First-principles data

| Compound | Space group | Case | Theory | Remark | Result |
|---|---|---|---|---|---|
| SrCo₅P₂ | Immm, orthorhombic | - | DFT-PBEsol | - | volume 13 Å³/atom |
| ZnInSn | F4̄3m, cubic | Al incorporated on the Zn sublattice, site fraction 1/8 | r2SCAN+SOC | doubtful: it includes the strain energy of another functional's geometry | substitution energy 0.2 eV |
| PbZrO₃ | Imma, orthorhombic | Au incorporated on the Pb sublattice, site fraction 1/8 | BEEF-vdW | doubtful: the moment doesn't fit the electron count, so bands are partly filled on this k-mesh | net spin moment of the cell 0.787 μB; largest spin moment on one atom 0.209 μB |
| KClF₂ | R3̄m, rhombohedral | (112̄0) surface plane, 8.6 Å slab | DFT-r2SCAN | - | ionization energy 6.8 eV |
| InAl5As6 | C2 | neutral As-on-In antisite, 48-atom cell, from the pure elements | MACE-MPA-0+D3(BJ) (machine-learned potential) | - | defect formation energy 1.1 eV |
| Mg₅AgIn₄ | P4/mmm, tetragonal | - | DFT-PBEsol | doubtful | density of states within about 0.4 eV of the Fermi level 0.345 states/eV per atom |
| MgZnCo₄S₈ | F4̄3m, cubic | neutral Cu interstitial defect, 28-site supercell, all Δμ = 0 relative to the elemental phases | DFT-PBEsol | - | defect formation energy 1.5 eV |
| VIr₂Co | P4/mmm, tetragonal | Ti incorporated on the vanadium sublattice, site fraction 1/8 | MS1 | doubtful: it includes the strain energy of another functional's geometry | substitution energy -0.8 eV |
| Li₂CaI₄ | C2/m, monoclinic | (110) surface plane, 13.0 Å slab | HISS+SOC | doubtful: it includes the strain energy of another functional's geometry | surface energy 0.2 J/m2 |
| UPTe | I4/mmm, tetragonal | Se incorporated on the P sublattice, site fraction 1/10 | DFT (LDA) | doubtful: it includes the strain energy of another functional's geometry | substitution energy 0.0 eV |
| Sc₆AlSn | P4/mmm, tetragonal | neutral antisite Al on the Sn sublattice, 32-atom supercell | MS0 | - | density of states within about 0.4 eV of the Fermi level 1.359 states/eV per atom |
| LaAu₂ZnAl₂ | C2/m, monoclinic | Cd incorporated on the Au sublattice, site fraction 1/8 | DFT-PBEsol | - | substitution energy 1.3 eV |
| ilmenite-type ZnSnO₃ | - | Co incorporated on the Zn sublattice, 12.5% Co substitution | DFT-r2SCAN | - | calculated gap between filled and empty levels 0.638 eV |
| Ba₂IrO₆ | Fm3̄m, cubic | (110) surface plane, 8.6 Å slab | DFT-HSE06 | doubtful: it includes the strain energy of another functional's geometry | surface energy 0.3 J/m2 |
| AgCuSnTe3 | P21/m | neutral Cu vacancy, 24-atom cell, from the pure elements | DFT-HSE06 | doubtful: it includes the strain energy of another functional's geometry | defect formation energy 0.3 eV |
| Mg₂PbSnSe₄ | Pmm2, orthorhombic | neutral Se vacancy (site 2 of 4), 32-site supercell, all Δμ = 0 relative to the elemental phases | DFT-HSE06 | - | defect formation energy 2.5 eV |
| wurtz-stannite Ag2HgGeS4 | Pmn21 | - | HSE12s | - | median energy of the optical transitions 6.256 eV |
| NbRu₂Al | Fm3̄m, cubic | Si incorporated on the Al sublattice, site fraction 1/8 | DFT-r2SCAN | - | lattice constant a 6.142 Å; mean distance from the doped site to its 8 nearest neighbours 2.636 Å; change in volume per atom -0.600 % |
| B1 SrO | - | Er incorporated on the Sr sublattice, 25% Er substitution | DFT-PBEsol | doubtful | net spin moment of the cell 2.144 μB; largest spin moment on one atom 2.269 μB |
| orthorhombic YAlO₃ | - | Pd incorporated on the Al sublattice, 25% Pd substitution | GW (G0W0 from r2SCAN) | doubtful | calculated widest gap near the Fermi level 2.694 eV |
| Ti2Pt2Pd | P4/mbm | (100) surface, 7.3 Å film | HISS+SOC | - | calculated band gap 0.0 eV |
| Si₇CGe₆ | R3, rhombohedral | neutral F interstitial defect, 28-atom supercell | DFT-r2SCAN | doubtful | net spin moment of the cell 0.444 μB; largest spin moment on one atom 0.051 μB |
| ramsdellite-type TiO₂ | - | Mn incorporated on the Ti sublattice, site fraction 1/16 | r2SCAN+rVV10 | - | substitution energy 4.0 eV |
| Sc8P3S4 | C2/m | neutral S vacancy (site 3 of 3), 30-atom cell | DFT-r2SCAN | - | density of states within about 0.4 eV of the Fermi level 0.447 states/eV per atom |
| ScZr3Ru4 | R-3m | - | GAM | - | density of states within about 0.4 eV of the Fermi level 0.344 states/eV per atom |
| MgZn₂S₂Se | Imm2, orthorhombic | (100) surface plane, 9.7 Å slab | BEEF-vdW | - | ionization energy 6.2 eV |
| SnZnSSe | R3m, rhombohedral | two-dimensional structure, 3 layers thick | rev-vdW-DF2 | doubtful | ionization energy 5.2 eV |
| Sr₄Bi₂Sb | I4̄2d, tetragonal | neutral Bi vacancy, 28-atom supercell | r2SCAN+SOC | - | density of states within about 0.4 eV of the Fermi level 0.328 states/eV per atom |
| Rb₃AuI₂ | I4/mmm, tetragonal | (100) surface plane, 7.6 Å slab | SOGGA | doubtful: it includes the strain energy of another functional's geometry | surface energy 0.2 J/m2 |
| Ir3Si2 | P-3m1 | (11-20) surface, 4.0 Å film | DFT-PBEsol | - | surface energy 2.6 J/m2 |
| Fe₃Ni₂ | Pmna, orthorhombic | - | PBEsol+DMFT | - | largest lasting moment of a d shell in the paramagnet 2.022 μB; largest instantaneous moment of a d shell 2.453 μB |
| TaNi₅ | C2/m, monoclinic | (100) surface plane, 7.6 Å slab | DFT-HSE06 | - | calculated band gap 0.0 eV |